Computed values

Ba2BiO4 (I4/mmm) by r²SCAN → a-axis plasma energy ħω_p 3.43 eV, plasma energy along the b direction 3.43 eV, c-axis plasma energy ħω_p 0.15 eV